Simulation summary

## ZrSi2 in Cmcm, Cr on Si's site, the lowest of the inequivalent sites, rich limits set by the pure elements or spontaneous vacancies, ignoring other compounds
r²SCAN results
remark: not checked against measurements
Cr impurity formation energy in the Zr-rich limit, referenced to bulk Cr: 0.37 eV
Cr impurity formation energy in the Si-rich limit, referenced to bulk Cr: 1.16 eV

## Ta2N in P-31m, C trapped at a vacancy of N, the lowest of the inequivalent N sites, C next to 6 Ta, including the vacancy's formation, C taken from CH4 with release of H2, removed N referred to the pure element
PBEsol on rescaled r2SCAN geometries results
remark: not checked against measurements
dissolution energy neglecting zero-point vibrations: 2.31 eV
impurity solution energy after r2SCAN zero-point correction: 1.78 eV

## AlTa₂C in P6₃/mmc, one B atom captured by the Al monovacancy, B with 4 Al and 6 Ta neighbors, incl. Al vacancy formation, μ_B from B₂H₆ with H₂ as product, μ_Al from pure Al
r2SCAN+rVV10 on rescaled r2SCAN geometries results
remark: not checked against measurements
dissolution energy neglecting zero-point vibrations: 2.60 eV
impurity solution energy after r2SCAN zero-point correction: 2.21 eV

## WSi₂ (tungsten disilicide) in I4/mmm, interstitial phosphorus (Pᵢ), preferred site, P with 4 Si and 3 W as neighbors, host Si displaced from regular lattice positions, PH₃ as P source and H₂ as by-product
PBEsol on rescaled r2SCAN geometries results
remark: not checked against measurements
dissolution energy neglecting zero-point vibrations: 6.29 eV
impurity solution energy after r2SCAN zero-point correction: 6.14 eV

## Ir_i in amorphous WO₃, +2 charge state, Fermi level at the middle of the gap, averaged over supercells using the most stable site in each
HSE06 on r2SCAN geometries results
remark: not checked against measurements; a learned potential made the glass; the glass settled further in some cells; charge or spin leaves the guest in some cells
solution energy relative to an isolated Ir atom: -7.54 eV

## Ni₂Si (dinickel silicide) in Pnma, interstitial titanium (Tiᵢ)
PBEsol on r2SCAN geometries results
remark: not checked against measurements; it pushes an atom of Ni off its site
dissolution energy of Ti, referenced to bulk Ti: 3.07 eV

## Cu (copper) in Fm3̄m, substitutional osmium impurity (Os_Cu)
PBEsol on r2SCAN geometries results
remark: not checked against measurements
dissolution energy of Os, referenced to bulk Os: 1.59 eV

## an extra Ca atom in amorphous ZrO2, charge +2, Fermi level at mid-gap, mean over cells' lowest sites
r2SCAN+rVV10 on r2SCAN geometries results
remark: not checked against measurements; a learned potential made the glass
dissolution energy relative to bulk Ca: -5.03 eV
solution energy relative to an isolated Ca atom: -7.27 eV

## HfB2 in P6/mmm, Rh on Hf's site, rich limits set by the pure elements or spontaneous vacancies, ignoring other compounds
r²SCAN results
remark: not checked against measurements; may not be converged with the cell's size
Rh impurity formation energy in the Hf-rich limit, referenced to bulk Rh: 4.87 eV
Rh impurity formation energy in the B-rich limit, referenced to bulk Rh: 1.66 eV

## RhSi in Pnma, W on Si's site, rich limits set by the pure elements or spontaneous vacancies, ignoring other compounds
RPBE on r2SCAN geometries results
remark: not checked against measurements
W impurity formation energy in the Rh-rich limit, referenced to bulk W: 1.82 eV
W impurity formation energy in the Si-rich limit, referenced to bulk W: 3.40 eV

## TaB₂ (tantalum diboride) in P6/mmm, interstitial carbon (Cᵢ), lowest-energy site, C referenced to CH₄ with H₂ as by-product
RPBE on rescaled r2SCAN geometries results
remark: not checked against measurements; the real crystal is probably full of vacancies, unlike this ideal one
dissolution energy neglecting zero-point vibrations: 6.75 eV
impurity solution energy after r2SCAN zero-point correction: 6.25 eV

## a-As₂Se₃, one HF molecule, at the minimum-energy site of one simulation cell, centre 2.83 Å from the closest atom of the guest-free glass, closest contact H···Se = 2.12 Å
rev-vdW-DF2 on r2SCAN+rVV10 geometries results
remark: not checked against measurements; a learned potential made the glass
ΔE_sol (free gas → dissolved state, negative if exothermic): -0.44 eV

## MoP (molybdenum phosphide) in P6̄m2, silicon at the phosphorus position (Si_P), element-rich limits at μi = μi(pure element) or where a vacancy formation energy reaches zero, other compounds neglected
PBEsol on r2SCAN geometries results
remark: not checked against measurements
Si impurity formation energy in the Mo-rich limit, referenced to bulk Si: -0.80 eV
Si impurity formation energy in the P-rich limit, referenced to bulk Si: 0.73 eV

## rhodium aluminide in #221, substitutional Bi on the Al site, rich limits from the elemental reference phases or the onset of spontaneous vacancy formation, neglecting secondary compound phases
r²SCAN results
remark: not checked against measurements
Bi impurity formation energy in the Rh-rich limit, referenced to bulk Bi: 3.12 eV
Bi impurity formation energy in the Al-rich limit, referenced to bulk Bi: 4.90 eV

## Al₃Ru₂ in I4/mmm, rhenium at the aluminum position (Re_Al), most stable of the symmetry-inequivalent sites
PBEsol on r2SCAN geometries results
remark: not checked against measurements
dissolution energy of Re with elemental bulk Re and Al as reference states: 1.73 eV

## Mo3Al in Pm-3n, Cd on Mo's site, rich limits set by the pure elements or spontaneous vacancies, ignoring other compounds
RPBE on r2SCAN geometries results
remark: not checked against measurements
Cd impurity formation energy in the Mo-rich limit, referenced to bulk Cd: 2.63 eV
Cd impurity formation energy in the Al-rich limit, referenced to bulk Cd: 2.33 eV

## Al₃Sc (scandium trialuminide) in Pm3̄m, zirconium at the aluminum position (Zr_Al), element-rich limits at μi = μi(pure element) or where a vacancy formation energy reaches zero, other compounds neglected
optB86b-vdW on r2SCAN geometries results
remark: not checked against measurements
Zr impurity formation energy in the Al-rich limit, referenced to bulk Zr: 1.08 eV
Zr impurity formation energy in the Sc-rich limit, referenced to bulk Zr: 0.44 eV

## Ni3Si in Pm-3m, P trapped at a vacancy of Si, P next to 12 Ni, including the vacancy's formation, P taken from PH3 with release of H2, removed Si referred to the pure element
r2SCAN+rVV10 on rescaled r2SCAN geometries results
remark: not checked against measurements
dissolution energy neglecting zero-point vibrations: 0.49 eV
impurity solution energy after r2SCAN zero-point correction: 0.29 eV

## Mo_i in amorphous MgSiO₃, charge 0 e, most stable site in each amorphous cell, cell-averaged
DD-PBE0 on r2SCAN geometries results
remark: not checked against measurements; a learned potential made the glass
solution energy relative to an isolated Mo atom: -1.12 eV

## NbSi₂ (niobium disilicide) in P6₂22, one C atom captured by the Nb monovacancy, C adjacent to 4 Si, counting the cost of creating the vacancy, diamond as C source, pure Nb as sink for the removed atom
RPBE on rescaled r2SCAN geometries results
remark: not checked against measurements
dissolution energy neglecting zero-point vibrations: 5.44 eV

## TaN (tantalum nitride) in P6̄2m, interstitial boron (Bᵢ), lowest-energy site, B referenced to B₂H₆ with H₂ as by-product
RPBE on rescaled r2SCAN geometries results
remark: not checked against measurements
dissolution energy neglecting zero-point vibrations: 3.23 eV
impurity solution energy after r2SCAN zero-point correction: 2.93 eV

## MoC (molybdenum monocarbide) in P6̄m2, palladium at the carbon position (Pd_C)
r²SCAN results
remark: not checked against measurements
Pd impurity formation energy, referenced to bulk Pd and diamond: 6.90 eV

## Al₃Ni₂ in P3̄m1, cadmium at the aluminum position (Cd_Al), most favorable crystallographically distinct site, rich conditions limited only by the pure elements or spontaneous vacancies, no other intermetallics or compounds included
r²SCAN results
remark: not checked against measurements
Cd impurity formation energy in the Ni-rich limit, referenced to bulk Cd: 0.49 eV
Cd impurity formation energy in the Al-rich limit, referenced to bulk Cd: 1.56 eV

## WC (tungsten carbide) in P6̄m2, chromium at the tungsten position (Cr_W)
PBEsol on r2SCAN geometries results
remark: not checked against measurements
dissolution energy of Cr with elemental bulk Cr and W as reference states: 0.74 eV